{"compound": "amorphous HfO2 with 6.7 OH per nm²", "system": "Cl atom (bonded to S; accepting an H bond from O; one of 2 alike) of intact adsorbed SOCl2, coverage 0.84 per nm²", "method": "r2SCAN+rVV10", "remark": "one small patch, and a learned potential made the glass; at best metastable, as a reacted form is lower", "bond length Cl-S [Å]": 2.16, "hydrogen-bond length from H to its acceptor (accepted from O) [Å]": 2.39, "height above the adsorbate-free surface's top heavy atom [Å]": 0.9}
{"compound": "cubic Al8SbAs7", "space_group": "F-43m, No. 216", "system": "Si-on-Al substitution (SiAl), ordered alloy, 16e site, 3 As + 1 Sb neighbours at a mean 2.49 Å", "method": "r2SCAN with HSE06 band edges + a hydrogenic model with r2SCAN's band mass", "remark": "this method missed its lab check", "transition level above valence band (+1/0) [eV]": 1.62, "transition level below conduction band (+1/0) [eV]": 0.03}
{"compound": "the reaction CH3* → CH2* + H* on Al-terminated NiAl(100)", "method": "rev-vdW-DF2", "remark": "not checked against measurements", "reaction energy (each species adsorbed separately) [eV]": -0.20}
{"compound": "amorphous InGaZnO_x (In/Ga/Zn molar ratio 5/1/6)", "system": "O atom (bonded to 2 In and 1 Ga; 3.65 Å from the defect) at interstitial H (charge -1; as a hydroxyl; nearest metals Ga at 2.4 Å, In at 2.5 Å, Ga at 2.5 Å, Zn at 2.6 Å and Zn at 2.6 Å)", "method": "LAK on r2SCAN geometries", "remark": "such values missed their lab check; a learned potential made the glass; it may ionize in a larger cell; metals trap two of the electrons, and in HSE06 such forms are almost never as stable as charge +1; includes a lasting rearrangement of the glass", "quadrupole coupling C_Q of ¹⁷O [MHz]": -4.92}
{"compound": "Cl_i in a-In-Ga-Zn-O (In:Ga:Zn = 2:3:1)", "system": "site where the -1 charge state is a chloride anion, Cl coordinated to three In atoms at 2.57, 2.65 and 2.76 Å, E_F at the conduction band edge, with respect to 1/2 Cl2", "method": "DFT-r2SCAN", "remark": "a learned potential made the glass; not checked against measurements; one site in one model", "formation energy (charge -1) [eV]": -1.01}
{"compound": "cassiterite (SnO2)", "system": "Cu-on-Sn substitution (CuSn), q = -1, S = 2/2, n_def = 1×10²⁰ cm⁻³, without phonon–carrier scattering, orientational average", "method": "HSE06 (partly with r2SCAN force constants) + T-matrix and Boltzmann transport", "remark": "the same calculation in r2SCAN missed its lab check on dopants that give free carriers; the defect's scattering is probably a little low; leaves out scattering by the defect's spin or reorientation", "lattice thermal conductivity at 300 K (free paths limited by boundaries to 20 nm) [W/(m K)]": 11.3, "lattice thermal conductivity at 300 K (free paths limited by boundaries to 100 nm) [W/(m K)]": 20.9, "lattice thermal conductivity at 300 K (free paths limited by boundaries to 1000 nm) [W/(m K)]": 32.8}
{"compound": "clean monoclinic ZrO2(001)", "system": "ordered monolayer of the alcohol C10H5F17O (R-OH → RO* + H*, R = 1H,1H,2H,2H-perfluorodecyl, H* on a surface anion), Γ = 3.73 molecules nm⁻², 1/cell", "method": "r2SCAN+rVV10 on rev-vdW-DF2 geometries", "remark": "this kind of calculation missed its lab check; such changes were mostly too negative; the surface may rebuild to a lower form", "change in work function on coating (the step in the vacuum level, with no band bending) [eV]": 0.76}
{"compound": "gaseous AlMe(SiH3)", "system": "name: methyl(silyl)aluminium", "method": "binary-encounter-Bethe (BEB) theory on G0W0 levels//ωB97X-D3(BJ)", "remark": "this method missed its lab check", "peak total electron-impact ionization cross section [Å²]": 12.2}
{"compound": "tetragonal MoSi2", "space_group": "I4/mmm, No. 139", "system": "vacancy-mediated Sb diffusion, occupying the Si lattice site, associated with a missing Si atom", "method": "RPBE on r2SCAN geometries", "remark": "not checked against measurements; activation energies built on it missed their lab check", "migration barrier (within the (001) plane) [eV]": 0.90, "upper bound on the migration barrier (in all three dimensions) [eV]": 1.72, "top of the highest hop in which the guest moves (above the lowest guest-vacancy pair) [eV]": 0.74}
{"compound": "cubic BAs", "space_group": "F-43m", "system": "interstitial P, in the lowest form on its migration path", "method": "DFT-HSE06", "remark": "a rival form or path lies close; not checked against measurements", "lowest principal value of the elastic dipole (positive if it expands the crystal) (charge +1, Fermi level at the valence band top) [eV]": 16.8, "middle principal value of the elastic dipole (positive if it expands the crystal) (charge +1, Fermi level at the valence band top) [eV]": 17.9, "highest principal value of the elastic dipole (positive if it expands the crystal) (charge +1, Fermi level at the valence band top) [eV]": 37.4}
{"compound": "α-Al2O3", "space_group": "R-3c, No. 167", "system": "Mg-on-Al substitution paired with a Cl-on-O substitution (MgAl–ClO), charge +1, spin 1/2, about C1 symmetry, nucleus: O with 3 Al at 1.86 to 2.02 Å, with the most spin", "method": "r2SCAN on HSE06 geometries", "remark": "this charge is never the stable one; in a test radical the isotropic part was over 25% off the all-electron value", "isotropic ¹⁷O hyperfine coupling a [MHz]": -80.8, "axial ¹⁷O hyperfine coupling b (A∥ = a + 2b) [MHz]": -93.3}
{"compound": "α-quartz SiO2", "space_group": "P3221, No. 154", "system": "Na in an interstitial position paired with a N-on-O substitution (Na_i–N_O), charge +1, spin 1/2, about C1 symmetry, nucleus: N with 2 Si at 1.72 to 1.73 Å and 1 Na at 2.43 Å, part of the defect and with the most spin", "method": "DFT-HSE06", "net p spin on the atom (in its PAW sphere) [electrons]": 0.547}
{"compound": "wurtzite CdS (P63mc) with In on 1.39% of the Cd sites (2.8×10²⁰ cm⁻³)", "system": "periodic array of neutral dopants, at the undoped r2SCAN+rVV10 lattice, no spin-orbit coupling", "method": "DFT-r2SCAN", "remark": "not checked against measurements", "Fermi level above the conduction band edge [eV]": 0.663}
{"compound": "non-crystalline WO3", "system": "one N2 molecule, guest stationary in the most stable position of one cell, its centre 3.02 Å from the nearest atom of the empty glass, nearest guest–host pair N–W at 2.62 Å", "method": "r2SCAN+rVV10", "remark": "a learned potential made the glass; its cells are open ones, with large voids", "Bader charge of the molecule [e]": 0.02, "bond length in the molecule [Å]": 1.111, "largest displacement of an atom of the glass [Å]": 0.18, "strain energy of the glass [eV]": 0.09}
{"compound": "thermal ALD of iridium films on Ir(100) from Ir(CH2CHCH2)(CO)3, with O2 as the second reactant", "system": "doses: 10 Pa for 2 s then 100 Pa for 10 s, with 5 s purges", "method": "a mean-field microkinetic model on rev-vdW-DF2 (worse than guessing on published processes)", "remark": "this model missed its lab check; the precursor already loosens a ligand as it lands; the model has no sink for the precursor's carbon, so any that stays limits growth; no sign that the precursor is stable; the precursor may go on decomposing, so the real window may end far lower; the film may be impure; by-products leave only because the model's crowding weakens their binding", "highest temperature of the ALD window (scanned from 50 to 400 °C) [°C]": 275}
{"compound": "amorphous InGaZnO_x (In/Ga/Zn molar ratio 3/1/2)", "system": "In atom (bonded to 6 O; 2.98 Å from the defect) at interstitial H (charge -1; as a hydroxyl; nearest metals Ga at 2.3 Å, In at 2.6 Å, In at 2.8 Å, In at 2.8 Å and Ga at 3.0 Å)", "method": "DFT-r2SCAN", "remark": "not checked against measurements; a learned potential made the glass; it may ionize in a larger cell; metals trap two of the electrons, and in HSE06 such forms are almost never as stable as charge +1; without the cell's charged background, about 0.2 eV higher per unit of positive charge; with the core hole its sign may differ", "initial-state In 1s binding-energy shift (relative to its element's mean in the defect-free film) [eV]": 0.02, "initial-state In 1s binding-energy shift (relative to the same atom without the defect) [eV]": 0.01}
{"compound": "amorphous In-Ga oxide (In:Ga = 1:5)", "system": "O atom (bonded to 3 Ga; 2.44 Å from the defect) at an O vacancy holding two H (charge +2; as one H on metal and a hydroxyl; the missing O was bonded to 3 Ga; nearest metals Ga at 1.9 Å, Ga at 1.9 Å, Ga at 3.1 Å, Ga at 3.8 Å and Ga at 3.9 Å)", "method": "HSE06 on r2SCAN geometries", "remark": "such values missed their lab check; a learned potential made the glass", "quadrupole coupling C_Q of ¹⁷O [MHz]": 5.76}
{"compound": "the reaction Rh(CH2CHCH2)3* → Rh(CH2CHCH2)2* + CH2CHCH2* on Rh(111) precovered with 1.9 CH2CHCH2 per nm²", "system": "1.57 nm² cell", "method": "r2SCAN+rVV10//rev-vdW-DF2", "remark": "the same calculation in rev-vdW-DF2 missed its lab check on clean surfaces' barriers; the barrier may be far too high, as the path may not begin at the reactant's lowest pose; any barrier to entering the layer is left out; DFT didn't follow the whole path; the slab's lower magnetic state isn't used", "energy of the transition state relative to the gas-phase reactant [eV]": -1.16}
{"compound": "non-crystalline Ga-Zn oxide of metal composition Ga:Zn = 5:1", "system": "O atom (bonded to 2 Ga and 1 Zn; 3.60 Å from the defect) at interstitial H (charge -1; as H on metal; nearest metals Ga at 1.6 Å, Zn at 2.0 Å, Ga at 3.1 Å, Zn at 3.1 Å and Zn at 3.2 Å)", "method": "DFT-r2SCAN", "remark": "such values missed their lab check; a learned potential made the glass; usually not the lowest form at this charge; includes a lasting rearrangement of the glass", "quadrupole coupling C_Q of ¹⁷O [MHz]": 5.22, "field-gradient asymmetry η": 0.55}
{"compound": "non-crystalline In-Zn oxide of metal composition In:Zn = 1:5", "system": "O atom (neighbours Zn at 1.89 Å (which has 3 O), Zn at 1.97 Å (4 O), Zn at 2.01 Å (4 O), In at 2.23 Å (4 O); 3.37 Å from the defect) at an O vacancy holding one H (charge 0; as H on metal; the missing O was bonded to 3 In; nearest metals In at 2.1 Å, In at 2.2 Å, In at 2.8 Å, In at 3.5 Å and Zn at 3.6 Å)", "method": "DFT-r2SCAN", "remark": "a learned potential made the glass; it may ionize in a larger cell; this form is never the stable one in HSE06", "net s spin on the atom (in its PAW sphere) [electrons]": 0.008, "net p spin on the atom (in its PAW sphere) [electrons]": 0.055}
{"compound": "OH/H-terminated Ge(100)-(2×1) (one of each per dimer, all OH on the same side of the dimer row)", "system": "surface O atom (bonded to Ge, and to Al of the adsorbate; level with the adsorbate-free surface's top heavy atom) beside the adsorbed product of the step O-H* + AlMe3 → O-AlMe2* + CH4, coverage 0.78 × 10¹⁴ cm⁻²", "method": "r2SCAN+rVV10", "remark": "the product may have lower forms", "bond length O-Ge [Å]": 1.74, "bond length O-Al (to the adsorbate) [Å]": 1.76}
{"compound": "AlN", "system": "Y-on-Al substitution paired with a Ca-on-Al substitution (YAl–CaAl), charge +1, spin 1, about Cs symmetry, nucleus: Al with 4 N at 1.85 to 1.95 Å, 1.95 Å from the atom with the most spin, mean of 2 alike", "method": "r2SCAN on HSE06 geometries", "remark": "the isotropic part lacks core polarization", "isotropic ²⁷Al hyperfine coupling a [MHz]": -10.4, "axial ²⁷Al hyperfine coupling b (A∥ = a + 2b) [MHz]": 0.34}
{"compound": "rhombohedral LiNbO3", "space_group": "R3c, No. 161", "system": "Ca-on-Li substitution (CaLi)", "method": "DFT-r2SCAN", "Bader charge of the Ca atom (defect charge +1) [e]": 1.57}
{"compound": "bixbyite In2O3", "space_group": "Ia-3", "system": "Hf on In's site next to interstitial O, charge 0, spin 1/2, on the In site with 6 O at a mean 2.19 Å, about C1 symmetry, nucleus: Hf with 7 O at 2.01 to 2.21 Å, part of the defect, 2.01 Å from the atom with the most spin", "method": "PBEsol on HSE06 geometries", "remark": "this charge is never the stable one; the isotropic part lacks core polarization", "isotropic ¹⁷⁷Hf hyperfine coupling a [MHz]": -17.6, "axial ¹⁷⁷Hf hyperfine coupling b (A∥ = a + 2b) [MHz]": -0.58}